Crystal  Symmetry  Method  Result
Hf2ZrS3Se3  P3m1  PET-OMat-S+D3(BJ) (machine-learned potential)  shear modulus (Hill average) 28.21 GPa; Young's modulus (Hill average) 68.97 GPa; elastic constant C11 129.2 GPa; elastic constant C12 30.03 GPa; elastic constant C13 12.15 GPa; elastic constant C33 50.23 GPa
IrCu5Al4  C2/m  PET-OMat-S (machine-learned potential)  shear modulus (Hill average) 29.41 GPa; Young's modulus (Hill average) 81.63 GPa; Poisson's ratio (Hill average) 0.388; longitudinal speed of sound in a polycrystal 4.689 km/s; transverse speed of sound in a polycrystal 2.006 km/s; elastic Debye temperature 279.8 K